Simulation summary

Within rev-vdW-DF2, Al(Me-amd)(CH3)2 adsorption on the Al/Sc-terminated (111) surface of Al3Sc (Me-amd: N,N'-dimethylacetamidinate) is found to have a change in zero-point vibrational energy (ZPVE) upon adsorption of 0.06 eV, a net adsorbate charge (Bader partitioning of the electron density) of -0.67 e, a work-function difference between the surface with and without the adsorbate, one adsorbate per 1.16 nm² of -0.83 eV and a highest-frequency harmonic mode of the adsorbate of 3085 cm-1.
Within rev-vdW-DF2, Ru/Si-terminated CsCl-structured RuSi(110) with adsorbed cyclo[CH2CH2CH2CH2CH2CH2] is found to have a change in zero-point vibrational energy (ZPVE) upon adsorption of -0.05 eV, a net adsorbate charge (Bader partitioning of the electron density) of 0.01 e, a work-function difference between the surface with and without the adsorbate, one adsorbate per 0.97 nm² of -0.67 eV and a highest-frequency harmonic mode of the adsorbate of 2963 cm-1.
Within rev-vdW-DF2, CH3OH on Si-terminated C54-TiSi2(111) is found to have a change in zero-point vibrational energy (ZPVE) upon adsorption of 0.05 eV, a net adsorbate charge (Bader partitioning of the electron density) of -0.03 e, a work-function difference between the surface with and without the adsorbate, one adsorbate per 1.36 nm² of -0.54 eV and a highest-frequency harmonic mode of the adsorbate of 3586 cm-1.
Within rev-vdW-DF2, HMe-amd adsorbed on Ir(111) (HMe-amd: N,N'-dimethylacetamidine) is found to have a change in zero-point vibrational energy (ZPVE) upon adsorption of 0.07 eV, a net adsorbate charge (Bader partitioning of the electron density) of -0.18 e, a work-function difference between the surface with and without the adsorbate, one adsorbate per 1.03 nm² of -1.58 eV and a highest-frequency harmonic mode of the adsorbate of 3297 cm-1.
Within rev-vdW-DF2, CH3CH(CH3)NH2* on Si-terminated CoSi2(111) is found to have a change in zero-point vibrational energy (ZPVE) upon adsorption of 0.07 eV, a net adsorbate charge (Bader partitioning of the electron density) of -0.01 e, a work-function difference between the surface with and without the adsorbate, one adsorbate per 1.12 nm² of -1.23 eV and a highest-frequency harmonic mode of the adsorbate of 3354 cm-1.
cyclo[C(CH2CH3)(SiCl3)CHCHCHCH]* on Si-terminated NiSi2(111) was studied in rev-vdW-DF2, where its change in zero-point vibrational energy (ZPVE) upon adsorption equals 0.01 eV, its net adsorbate charge (Bader partitioning of the electron density) equals -1.10 e, its work-function difference between the surface with and without the adsorbate, one adsorbate per 1.54 nm² equals 0.04 eV and its highest-frequency harmonic mode of the adsorbate equals 3109 cm-1.
Within rev-vdW-DF2, acetylacetone (Hacac) adsorbed on the Pt(111) surface (Hacac: acetylacetone (enol)) is found to have a change in zero-point vibrational energy (ZPVE) upon adsorption of 0.01 eV, a net adsorbate charge (Bader partitioning of the electron density) of -0.01 e, a work-function difference between the surface with and without the adsorbate, one adsorbate per 1.29 nm² of -0.95 eV and a highest-frequency harmonic mode of the adsorbate of 3041 cm-1.
Within rev-vdW-DF2, CH3 adsorbed on Co/Si-terminated CoSi(100) is found to have a change in zero-point vibrational energy (ZPVE) upon adsorption of 0.15 eV, a net adsorbate charge (Bader partitioning of the electron density) of -0.63 e, a work-function difference between the surface with and without the adsorbate, one adsorbate per 1.17 nm² of -0.23 eV and a highest-frequency harmonic mode of the adsorbate of 3035 cm-1.
Within rev-vdW-DF2, CH2CHCHO adsorbed on Ru(0001) is found to have a change in zero-point vibrational energy (ZPVE) upon adsorption of -0.02 eV, a net adsorbate charge (Bader partitioning of the electron density) of -0.62 e, a work-function difference between the surface with and without the adsorbate, one adsorbate per 1.02 nm² of -0.52 eV and a highest-frequency harmonic mode of the adsorbate of 3064 cm-1.
Within rev-vdW-DF2, CH3CHCH2/t-MoSi2(112) (Si-terminated) is found to have a change in zero-point vibrational energy (ZPVE) upon adsorption of 0.05 eV, a net adsorbate charge (Bader partitioning of the electron density) of -1.15 e, a work-function difference between the surface with and without the adsorbate, one adsorbate per 1.24 nm² of -0.26 eV and a highest-frequency harmonic mode of the adsorbate of 2989 cm-1.
Within rev-vdW-DF2, HCN adsorbed on Al-terminated γ-TiAl(110) is found to have a change in zero-point vibrational energy (ZPVE) upon adsorption of 0.06 eV, a net adsorbate charge (Bader partitioning of the electron density) of -2.35 e, a work-function difference between the surface with and without the adsorbate, one adsorbate per 1.37 nm² of -0.14 eV and a highest-frequency harmonic mode of the adsorbate of 2950 cm-1.
N2 on the (0001) surface of cobalt was studied in rev-vdW-DF2, where its change in zero-point vibrational energy (ZPVE) upon adsorption equals 0.06 eV, its net adsorbate charge (Bader partitioning of the electron density) equals -0.26 e, its work-function difference between the surface with and without the adsorbate, one adsorbate per 0.85 nm² equals 0.06 eV and its highest-frequency harmonic mode of the adsorbate equals 2126 cm-1.
BHI2 adsorbed on Mo(321) was studied in rev-vdW-DF2 (remark: some starts fell apart, so it may be short-lived), where its change in zero-point vibrational energy (ZPVE) upon adsorption equals 0 eV, its net adsorbate charge (Bader partitioning of the electron density) equals -0.15 e, its work-function difference between the surface with and without the adsorbate, one adsorbate per 1.11 nm² equals -0.41 eV and its highest-frequency harmonic mode of the adsorbate equals 2629 cm-1.
CH3F* on the N-terminated ε-TaN(10-11) surface was studied in rev-vdW-DF2, where its change in zero-point vibrational energy (ZPVE) upon adsorption equals 0.04 eV, its net adsorbate charge (Bader partitioning of the electron density) equals -0.02 e, its work-function difference between the surface with and without the adsorbate, one adsorbate per 1.12 nm² equals -0.64 eV and its highest-frequency harmonic mode of the adsorbate equals 3093 cm-1.
Mo(PF3)6 adsorbed on Mo/N-terminated β-Mo2N(001) was studied in rev-vdW-DF2, where its change in zero-point vibrational energy (ZPVE) upon adsorption equals 0.01 eV, its net adsorbate charge (Bader partitioning of the electron density) equals -0.17 e, its work-function difference between the surface with and without the adsorbate, one adsorbate per 1.62 nm² equals -0.41 eV and its highest-frequency harmonic mode of the adsorbate equals 903 cm-1.
CH3NCH2 on the (111) surface of rhodium was studied in rev-vdW-DF2, where its change in zero-point vibrational energy (ZPVE) upon adsorption equals 0.04 eV, its net adsorbate charge (Bader partitioning of the electron density) equals -0.26 e, its work-function difference between the surface with and without the adsorbate, one adsorbate per 1.01 nm² equals -0.71 eV and its highest-frequency harmonic mode of the adsorbate equals 2973 cm-1.